DFT results

- bond scission step Si2H6* → SiH3SiH2* + H* on the Ni/Si-terminated (111) facet of NiSi at an initial coverage of 6.9 Cl* per nm², supercell area of 1.16 nm²: harmonic transition-state theory on rev-vdW-DF2 (remark: this method missed its lab check on clean surfaces' barriers; the surface itself rearranges) log10 of the forward rate constant in s⁻¹ at 200 °C 10.4, log10 of the forward rate constant in s⁻¹ at 300 °C 10.7, log10 of the forward rate constant in s⁻¹ at 400 °C 10.9
- fully OH-covered Si-face 4H-SiC(0001) surface (one OH on each surface Si), band of the Si-O stretch of OH bonded to Si (3 modes per cell) at the reacting site before the step O-H* + SiMe3(NMe2) → O-SiMe3* + HNMe2, 1.0 nm² surface cell: DFT-PBEsol (remark: not checked against measurements; an idealized termination) out-of-plane IR intensity per cell 84 km/mol
- Ar at the symmetric Σ7 [-111] tilt grain boundary on the (321) plane in bcc Mo, Mo substitutional site, 1.7 Å off the boundary plane, 1 solute/0.93 nm²: DFT-r2SCAN (remark: this method missed its lab check) solute segregation energy, referenced to a substitutional site in bulk Mo (negative values favour segregation) -1.74 eV
- fcc Cu Σ19(331)[1-10] STGB containing a solute Bi atom, Γ = 1/1.11 atoms/nm²: DFT-r2SCAN (remark: not checked against measurements) E_seg^FS (substitutional site in bulk Cu → most stable site on either fracture surface, negative = bound) -3.18 eV